Computed values

[MEAM (force field)] Co (Fm-3m), (111) surface, 8.1 Å film: surface energy = 1.92 J/m² [experiment: Co (Fm-3m): mean surface energy = 1.95 J/m² (solid at melting point)]
[GGA-PBE] monoclinic Ni₂PdSb₄ (C2/m), (001) face, 15.9 Å film (remark: doubtful: it includes the strain energy of another functional's geometry): surface energy = 0.40 J/m²
[WC] TiPtSi2 (Pmn21), (010) surface, 11.2 Å film (remark: doubtful: it includes the strain energy of another functional's geometry): surface energy = 1.71 J/m²
[MACE-MPA-0 (machine-learned potential)] monoclinic Ru₂PtNi (Cm), (010) face, 8.0 Å film: surface energy = 2.44 J/m²